Computed values

Within HSE06, neutral B_Sb (site 2 of 3) in B₆P₂AsSb₃ [P3m1, No. 156] (48-atom cell) is found to have a calculated largest Eg near the Fermi energy of 0.352 eV and a calculated energy gap between occupied and unoccupied states of 0.000 eV.

Within vdW-DF2, CdPb₃Ta₄O₁₄ [R3̄m, No. 166] (remark: doubtful: it includes the strain energy of another functional's geometry) is found to have a mixing energy relative to Pb₂Ta₂O₇ and Cd₂Ta₂O₇ in the Fd3̄m structure of -26.96 meV/atom.

The (001) surface of Hf4NbN5 [I4/m] (6.7 Å film) was studied in r²SCAN, where its mean nearest-neighbour distance equals 2.173 Å, its slab thickness d between the centres of the outermost atoms equals 4.766 Å and its minimum distance between any two atoms equals 2.013 Å.

A (010)-oriented surface of BaLaAgS₃ [P2₁/m, No. 11] (4.2 Å film) was studied in MACE-MPA-0 (machine-learned potential), where its surface energy γ equals 0.41 J/m2.

FeMoO₄Cl [P4/nmm, No. 129] was studied in HSE06 (remark: not the ground state), where its largest local magnetic moment (spin contribution) equals 4.177 Bohr magnetons.

The (001) surface of LaAs2 [P21/c] (15.2 Å film) was studied in LDA, where its surface energy γ equals 1.15 J/m2.

Within HSEsol+SOC, PtPS [P2₁3, No. 198] is found to have a mean density of states in a window of roughly ±0.4 eV centred on EF of 0.412 states/eV per atom.

Within HSE12s, SrAgAl₅Ga [P4mm, No. 99] is found to have a calculated bandgap of 0.00 eV.

A (101̄0)-oriented surface of Fe₃Co₂Pt [P3̄m1, No. 164] (7.0 Å film) was studied in PBEsol, where its mean density of states in a window of roughly ±0.2 eV centred on EF equals 0.820 states/eV per atom and its electron spin polarization in an energy window around EF equals -61.36 %.

Within HSE06, neutral V_P (site 1 of 8) in ordered Ga₀.₈₇₅Al₀.₁₂₅P [R3m, No. 160] (48-atom cell) is found to have a calculated energy gap between occupied and unoccupied states of 0.000 eV.

Ga substituting for Ge in Sc4Rh7Ge6 [Im-3m] (1 in 12) was studied in PET-OMat-S (machine-learned potential), where its substitutional energy equals 0.28 eV.

Within r²SCAN, neutral Ge_Sn in Yb₂SnGe₂ [P4/mbm, No. 127] (30-atom cell, from the pure elements) is found to have a defect formation enthalpy ΔHf of 0.32 eV.

Mo_Ta (site 2 of 2) in TaIr [Pmma, No. 51] (1 in 12) was studied in r²SCAN, where its mean density of states in a window of roughly ±0.4 eV centred on EF equals 0.695 states/eV per atom.

W substituting for Nb in NbRh [P4/mmm] (25% W) was studied in LDA (VWN)+SOC, where its mean density of states in a window of roughly ±0.4 eV centred on EF equals 0.808 states/eV per atom.

BaAu₃Ge [I4mm, No. 107] was studied in r²SCAN, where its volume equals 23.5 Å³/atom.

Within HSEsol, a (112̄0)-oriented surface of AuGa [P6₃/mmc, No. 194] (9.6 Å film) (remark: doubtful: it includes the strain energy of another functional's geometry) is found to have a surface energy γ of 1.01 J/m2.

Within r²SCAN+SOC, Cd substituting for In (site 4 of 4) in Ca2LaIn9 [P4/mmm] (1 in 18) (remark: doubtful: it includes the strain energy of another functional's geometry) is found to have a substitutional energy of 0.23 eV.

A (0001) thin film of Co₂Si₃ (about 9 Å thick, with Ge for the outermost Si) was studied in HSE06, where its workfunction equals 4.81 eV.

Within r²SCAN, Cr₂Co₃Ni₃ [Fmmm, No. 69] is found to have a mean density of states in a window of roughly ±0.4 eV centred on EF of 1.175 states/eV per atom and an electron spin polarization in an energy window around EF of 26.12 %.

Within PBEsol, a (010)-oriented surface of MnFe₄ [Fmmm, No. 69] (7.8 Å film) (remark: doubtful) is found to have a mean density of states in a window of roughly ±0.2 eV centred on EF of 1.105 states/eV per atom, an electron spin polarization in an energy window around EF of 3.55 % and a largest local magnetic moment (spin contribution) of 2.554 Bohr magnetons.

Within TM, MnRhNiAl [F4̄3m, No. 216] is found to have a net spin moment of 1.16 μB/atom.

CdIn₂SnAs₂P₂ [Fmm2, No. 42] was studied in HSE06 (remark: doubtful: it includes the strain energy of another functional's geometry), where its mixing energy relative to CdIn₂SnAs₄ and CdIn₂SnP₄ in the I4̄2m structure equals 5.334 meV/atom.

Within r²SCAN, Sc5Ag4Al [P4/mmm] is found to have a mean density of states in a window of roughly ±0.4 eV centred on EF of 0.783 states/eV per atom.

Al_In in In₂GaAsSb₂ [I4̄m2, No. 119] (1 in 10) was studied in r²SCAN, where its substitutional energy equals -0.20 eV.

A neutral Ba vacancy (12-fold site) in Ba3LaFe2O9 [P-3m1] (30-atom cell) was studied in HISS, where its total spin magnetic moment of the cell equals 13.1 Bohr magnetons and its largest local magnetic moment (spin contribution) equals 3.286 Bohr magnetons.

Within SCAN+rVV10, a (100)-oriented surface of Y₆CSe₃S₂ [C2/m, No. 12] (9.5 Å film) is found to have a mean density of states in a window of roughly ±0.2 eV centred on EF of 0.412 states/eV per atom.

Neutral V_Sr (site 2 of 2) in Sr₃HfAl₂O₉ [P3̄m1, No. 164] (45-atom cell, from the pure elements) was studied in LDA (remark: doubtful: it includes the strain energy of another functional's geometry), where its defect formation enthalpy ΔHf equals 9.68 eV.

A (100)-oriented surface of CuTiGe [I4/mmm, No. 139] (10.8 Å film) was studied in r²SCAN, where its workfunction equals 4.44 eV.

Sb_Hg (site 1 of 2) in ordered Mg₀.₅Hg₀.₅Se [P1, No. 1] (1 in 8) was studied in HSE06 (remark: doubtful: it includes the strain energy of another functional's geometry), where its substitutional energy equals 1.58 eV.

A (110) thin film of ordered Mg₀.₅Zn₀.₅Te (about 11 Å thick) was studied in HSE06, where its calculated bandgap equals 2.85 eV.

Within optB88-vdW, rocksalt ScP is found to have a mean density of states in a window of roughly ±0.4 eV centred on EF of 0.130 states/eV per atom.

SrCaCu₂O₄ [I4/mmm, No. 139] was studied in r²SCAN, where its ρ_calc equals 5.286 g/cm³, its mean nearest-neighbour distance equals 2.095 Å, its cell length a equals 5.492 Å, its cell length c equals 6.642 Å, its average distance between Sr and its 8 nearest neighbours equals 2.555 Å and its average distance between Ca and its 8 nearest neighbours equals 2.555 Å.